[r²SCAN+rVV10 with HSE06 band edges] ZnV₂O₆ (001) on BaAu₂O₄ (110), lattice match 2: valence band offset ΔEv (positive if lower in BaAu₂O₄) = -0.611 eV, conduction band offset ΔEc (positive if lower in BaAu₂O₄) = -0.0321 eV
[r²SCAN+rVV10 with HSE06 band edges] AlN (10-10) on CsF (100): valence band offset ΔEv (positive if lower in CsF) = 3.20 eV, conduction band offset ΔEc (positive if lower in CsF) = 1.50 eV